DFT results

BaIn₂TeSe₃ (C2, No. 5), (100) biaxial strain, ε∥ = -3%, ε⊥ = 0; rev-vdW-DF2; computed VBM–CBM gap 1.36 eV
Pb₅SSe₂Te₂ (R3m, No. 160); HISS; computed VBM–CBM gap 1.01 eV
CdRh₂Al intermetallic (Fm3̄m, No. 225); DFT (PBEsol); computed VBM–CBM gap 0.00 eV
BaLi₂HfSe₃S (Cm, No. 8); HSE06 hybrid DFT; computed VBM–CBM gap 3.21 eV